At the MACE-MPA-0 (machine-learned potential) level, MgTi2C [#160] shows a volume of 15.0 Å³/atom.
According to r2SCAN, copper(II) metavanadate [#2] has a volume of 12.3 Å³/atom.